Calculated properties

| formula | symmetry | case | theory | remark | result |
|---|---|---|---|---|---|
| BeHg3Te4 | I-42m | (100) surface, 9.4 Å film | DFT (PBEsol) | - | VBM depth below vacuum 5.4 eV |
| Mg2HfGa5 | I4/mmm | (100) surface, 8.0 Å film | DFT (PBEsol) | - | calculated energy band gap 0.0 eV |
| Co17Sb | C2/m, monoclinic | middle dopant pair | DFT (PBEsol) | - | DOS within ~0.4 eV of E_F 0.979 states/eV per atom; degree of spin polarisation around E_F -45.11 %; total spin magnetic moment of the cell 50.27 Bohr magnetons; max. atomic spin moment m_s 1.643 Bohr magnetons; defect pairing energy (negative when pairing is favourable) -0.036 eV |
| InSb3STe5 | Cm | sheet, 2 layers | vdW-DF3-opt2 | doubtful | EA 5.0 eV |
| Ir3CoTi4As4 | P-43m, cubic | - | SevenNet-l3i5+D3(BJ) (machine-learned potential) | - | E_f -0.8 eV atom⁻¹ |
| PtCoSr2O6 (100) | I4/m, tetragonal | thickness t = 7.9 Å | HSE06 hybrid DFT | - | net magnetization 0.4 μB per atom |
| post-perovskite magnesium metasilicate | - | Ir_{Mg}, 1-in-6 replacement | TASK | - | total spin magnetic moment of the cell 0.999 Bohr magnetons; max. atomic spin moment m_s 0.780 Bohr magnetons |
| Zn2YBaGe2 (11-20) | P-3m1, trigonal | thickness t = 6.4 Å | HSE06 hybrid DFT | - | work function Φ 3.6 eV |
| NiRhNb (100) | Amm2, orthorhombic | thickness t = 9.6 Å | r²SCAN+rVV10 | - | work function Φ 4.5 eV |
| TiHfTeS2Se | P1, triclinic | - | DFT-LDA | doubtful: it includes the strain energy of another functional's geometry | E_f -1.3 eV atom⁻¹ |
| AlBP2 (100) | Pmn21, orthorhombic | thickness t = 12.1 Å | HSE06 hybrid DFT | - | γ_surf 0.5 J/m^2 |
| Mg3CTe | Pm-3m, cubic | - | r2SCAN meta-GGA | - | calculated energy band gap 1.2 eV |
| SnTiSi2O8 | Pmmm, orthorhombic | - | MACE-MPA-0 (machine-learned potential) | doubtful: the cell and its end members may not have kept one structure | mixing energy relative to TiSiO4 and SnSiO4 in the Pmmm structure 15.65 meV atom⁻¹ |
| Ge2C | I41/amd | (110) surface, 14.7 Å film | r²SCAN+rVV10 | - | work function Φ 5.2 eV |
| BiK3O4 | P-1, triclinic | - | HISS+SOC | - | calculated energy band gap 3.7 eV |
| stannite Cu2CdSnSe4 | I-42m | Cr substituting for Sn, 1 in 4 | PET-OMat-S (machine-learned potential) | - | substitution energy E_sub 0.6 eV |
| SiN | Pnnm | - | PET-MAD-S 1.6 (machine-learned potential) | - | atomic volume 12 Å³/atom |
| Ni8Ir2Fe (110) | C2/m, monoclinic | thickness t = 6.8 Å | r2SCAN meta-GGA | - | net magnetization 1.0 μB per atom |
| Sn4SiGe5 | Cm | In substituting for Sn (site 2 of 4), 1 in 12 | optB88-vdW | - | DOS within ~0.4 eV of E_F 0.127 states/eV per atom |
| Ca2Sr5 (100) | C2/c, monoclinic | thickness t = 9.1 Å | DFT (PBEsol) | - | γ_surf 0.5 J/m^2 |
| MoNb3Ti2Si2 | C2, monoclinic | - | PET-MAD-S 1.6 (machine-learned potential) | - | polycrystalline transverse sound velocity 3.320 km s⁻¹; Debye temperature from elastic constants 440.1 K |
| AgLi3O4 | Pmmm, orthorhombic | - | HSE06 hybrid DFT | - | DOS within ~0.4 eV of E_F 0.150 states/eV per atom |
| ScNbCo4 | F-43m | Zn substituting for Co, 1 in 16 | HSE06 hybrid DFT | - | substitution energy E_sub -0.6 eV |
| Zn3CuIr2 | P2/m, monoclinic | - | r²SCAN+D3(BJ) | - | DOS within ~0.4 eV of E_F 0.234 states/eV per atom |